{"formula": "Zr5NiSb9", "sg": "No. 85", "xc": "r²SCAN", "net moment [μB/atom]": 0.00}
{"formula": "Li2RuZn", "sg": "No. 47", "xc": "r²SCAN", "net moment [μB/atom]": 0.00}
{"formula": "antiperovskite Ca3SbN", "xc": "r²SCAN", "remark": "without LO-TO splitting", "top optical phonon [cm-1]": 322}
{"formula": "LaCu5PO", "sg": "No. 129", "xc": "r²SCAN+rVV10", "spin polarisation of the current, negative for the minority spin [%]": 0.0, "root-mean-square Fermi velocity [10⁵ m/s]": 5.26, "lowest plasma frequency of any direction [eV]": 0.91, "resistivity times mean free path [10⁻¹⁶ Ω m²]": 22.1, "resistivity times mean free path, along the best axis [10⁻¹⁶ Ω m²]": 15.6, "resistivity times mean free path, along the worst axis [10⁻¹⁶ Ω m²]": 137.7}